Calculated properties

Crystal; Symmetry; Case; Theory; Remark; Result; expt.
NiCa2; Cmcm; (100)-oriented surface, 8.3 Å thick layer; DFT-HSE06; -; work function 2.72 eV; -
AgRb2AsS4; P-1; substitutional P impurity at the S site (site 3 of 4), 1 out of 16; DFT-PBEsol; -; "total magnetic moment per cell 1 μB; largest on-site spin moment 0.274 μB"; -
Ga3Co13; Amm2; substitutional Al impurity at the Ga site (next to 11 Co and 1 Ga), 1 out of 6; PET-OMat-S (machine-learned potential); -; ΔE_sub -0.48 eV; -
ordered CdSe0.5Te0.5; Pmc21; -; HSE12s+SOC; -; computed Eg 1.28 eV; -
Sn2InAu8; C2/m; (100)-oriented surface, 7.4 Å thick layer; DFT-HSE06; -; DOS within ~0.2 eV of EF 0.313 states/eV per atom; -
Sr2Ca6Ir; Fm-3m; (111) surface, 19.5 Å film; DFT-HSE06; doubtful: it includes the strain energy of another functional's geometry; surface energy 0.36 J/m^2; -
InAgTe2; R3m; -; DFT-HSE06; -; computed Eg 0.00 eV; InAgTe2 (I-42d): band gap = 0.99 eV (300 K, indirect, absorption)
Pd2Mo; R-3m; (11-20)-oriented surface, 11.0 Å thick layer; OFR2; -; computed Eg 0.00 eV; -